First-principles data

formula	functional	D_calc [g/cm^3]	crystal binding energy relative to isolated atoms [eV per atom]	D(EF) [per eV per atom]	lab value
FeSi-type AlPt	DFT-r2SCAN	12.70	5.75	0.143	density = 12.8 g/cm³ (X-ray)